hexagonal molybdenum vanadium boride MoVB4 [P6/mmm] was studied in HSEsol+SOC, where its density of states within about 0.2 eV of the Fermi energy equals 0.298 states/eV per atom.
Within r2SCAN, orthorhombic intermetallic Ru2RhNiAl4 [Pmm2] is found to have a density of states within about 0.2 eV of the Fermi energy of 0.209 states/eV per atom.
Within r2SCAN, tetragonal strontium silver germanide SrAgGe3 [I4mm] is found to have a density of states within about 0.2 eV of the Fermi energy of 0.242 states/eV per atom, an unscreened plasma energy averaged over polarisation directions of 5.131 eV, an intraband plasma energy for polarisation parallel to the basal plane of 6.137 eV, a Drude plasma frequency for light polarized along c of 1.911 eV, a ρ0λ averaged over transport directions of 20.57 10⁻¹⁶ Ω m² and a basal-plane resistivity scaling figure of merit (ρ0λ) of 14.74 10⁻¹⁶ Ω m².
tetragonal intermetallic Ta5W [P4/mmm] was studied in r²SCAN+SOC, where its density of states within about 0.2 eV of the Fermi energy equals 1.123 states/eV per atom.
orthorhombic intermetallic Nb2Mo4RhPt [Pmmm] was studied in r2SCAN, where its density of states within about 0.2 eV of the Fermi energy equals 1.238 states/eV per atom.
rhombohedral intermetallic RuCuAl4 [R-3m] was studied in r2SCAN, where its density of states within about 0.2 eV of the Fermi energy equals 0.354 states/eV per atom, its unscreened plasma energy averaged over polarisation directions equals 5.861 eV, its intraband plasma energy for polarisation parallel to the basal plane equals 6.637 eV, its Drude plasma frequency for light polarized along c equals 3.866 eV, its ρ0λ averaged over transport directions equals 11.90 10⁻¹⁶ Ω m² and its basal-plane resistivity scaling figure of merit (ρ0λ) equals 9.494 10⁻¹⁶ Ω m².
Zr2Cd3 [P4/nmm] was studied in vdW-DF-cx (remark: doubtful), where its density of states within about 0.2 eV of the Fermi energy equals 0.699 states/eV per atom.
Within vdW-DF3-opt1, orthorhombic intermetallic NiCuAl [Cmcm] is found to have a density of states within about 0.2 eV of the Fermi energy of 0.287 states/eV per atom.